Calculated properties

| Compound | Space group | System | Functional | Remark | Work function Φ [eV] |
|---|---|---|---|---|---|
| Ni2PTe2 | #194 | freestanding sheet, 1-layer-thick film | rVV10 | doubtful | 4.50 |